Calculated properties

Task: estimate the DFT-r2SCAN result for ScWB4 (Immm).
Answer: bulk resistivity times mean free path along the axis where the product is largest 13.6 ×10⁻¹⁶ Ω m²

Task: estimate the DFT-r2SCAN result for ordered Mg<sub>0.5</sub>Zn<sub>1.5</sub>PtSi (#156).
Answer: bulk resistivity times mean free path along the axis where the product is largest 45.4 ×10⁻¹⁶ Ω m²

Q: What does DFT-r2SCAN give for InY<sub>2</sub>SrO (#123)?
A: The bulk resistivity times mean free path along the axis where the product is largest is 36.8 ×10⁻¹⁶ Ω m².

Task: estimate the DFT-r2SCAN result for Al<sub>2</sub>Zn<sub>15</sub>Mg<sub>2</sub> (#166).
Answer: bulk resistivity times mean free path along the axis where the product is largest 15.2 ×10⁻¹⁶ Ω m²

Q: What does DFT-r2SCAN give for MnB<sub>4</sub> (#58)?
A: The bulk resistivity times mean free path along the axis where the product is largest is 89.2 ×10⁻¹⁶ Ω m².

Q: What does DFT-r2SCAN give for Al<sub>4</sub>IrGd<sub>2</sub>Ge<sub>2</sub> (#139)?
A: The bulk resistivity times mean free path along the axis where the product is largest is 122 ×10⁻¹⁶ Ω m².

Task: estimate the DFT-r2SCAN result for AuAg<sub>6</sub>Mg<sub>5</sub> (#71).
Answer: bulk resistivity times mean free path along the axis where the product is largest 13.1 ×10⁻¹⁶ Ω m²

Q: What does DFT-r2SCAN give for ordered CoSb<sub>0.5</sub>As<sub>0.5</sub> (#59)?
A: The bulk resistivity times mean free path along the axis where the product is largest is 17.8 ×10⁻¹⁶ Ω m².

Task: estimate the r2SCAN+rVV10 result for La6SbSe2S3 (C2/m).
Answer: bulk resistivity times mean free path along the axis where the product is largest 34.6 ×10⁻¹⁶ Ω m²

Q: What does DFT-r2SCAN give for SnInPtCa (#38)?
A: The bulk resistivity times mean free path along the axis where the product is largest is 26.2 ×10⁻¹⁶ Ω m².

Q: What does DFT-r2SCAN give for AgSc<sub>3</sub>O (#140)?
A: The bulk resistivity times mean free path along the axis where the product is largest is 55.2 ×10⁻¹⁶ Ω m².

Task: estimate the DFT-r2SCAN result for FeY<sub>2</sub>LaSr (#123).
Answer: bulk resistivity times mean free path along the axis where the product is largest 69.2 ×10⁻¹⁶ Ω m²

Task: estimate the DFT-r2SCAN result for Pd<sub>4</sub>LaCaGe<sub>2</sub> (#187).
Answer: bulk resistivity times mean free path along the axis where the product is largest 45.1 ×10⁻¹⁶ Ω m²

Q: What does DFT-r2SCAN give for TaMoGa (I4mm)?
A: The bulk resistivity times mean free path along the axis where the product is largest is 31.0 ×10⁻¹⁶ Ω m².

Task: estimate the DFT-r2SCAN result for Sn<sub>2</sub>GaCa<sub>2</sub> (#127).
Answer: bulk resistivity times mean free path along the axis where the product is largest 25.1 ×10⁻¹⁶ Ω m²

Task: estimate the DFT-r2SCAN result for Ag<sub>4</sub>NiLa<sub>5</sub> (#123).
Answer: bulk resistivity times mean free path along the axis where the product is largest 17.3 ×10⁻¹⁶ Ω m²